beta-V2O5 by DD-RSH-CAM => calculated band gap 3.80 eV [measured: V2O5 (Pmmn): band gap 2.34 eV]
ScAuSi in P-6m2 by r²SCAN => shear modulus 74 GPa, Young's modulus 185 GPa
Sc2Au in Pnma, (102) surface by r²SCAN => surface energy 1.49 J/m2
hexagonal ReB2 in P63/mmc, (10-11) surface by r2SCAN+rVV10 => surface energy 4.28 J/m2
Heusler Cu2ZrAl (110) surface by r2SCAN+rVV10 => surface energy 2.12 J/m2
W2OsB2 in Pnnm by r2SCAN+rVV10 => density 17.35 g/cm³, energy above competing phases 36 meV/atom, cohesive energy 7.88 eV/atom, states at Fermi level 0.48 per eV per atom
YMg2Ga2 (101) surface in P4/mmm by r²SCAN => surface energy 1.11 J/m2
La3PbO in Pm-3m, (111) surface by r2SCAN+rVV10 => surface energy 1.07 J/m2
tetragonal Mo2B in I4/mcm by r2SCAN+rVV10 => density 9.29 g/cm³, cohesive energy 6.44 eV/atom, states at Fermi level 0.655 per eV per atom [measured: density 9.3 g/cm³]
LaOs4B4 in P42/n by r2SCAN+rVV10 => magnetic moment 0.00 μB/atom
GeSi31 in I-43m, (100) surface by r²SCAN => surface energy 1.59 J/m2
BaGaGeH in P3m1 by HSE => calculated least direct gap 0.95 eV
YGaCl in P-3m1 by r2SCAN+rVV10 => formation energy -1.64 eV/atom
Sr2CuO2I (0001) surface in R-3m by r2SCAN+rVV10 => ionization potential 6.18 eV
monoclinic Ga2O3, carbon at the gallium position (C_Ga) by a hydrogen-like model (on r2SCAN's band mass) (remark: a hydrogen-like estimate) => defect's donor level by HSE06, below the conduction-band bottom 0.03 eV, defect's deepest level by HSE06, from the nearer band edge 0.03 eV
YCu26 in Fm-3m by r²SCAN => volume 12.0 Å³/atom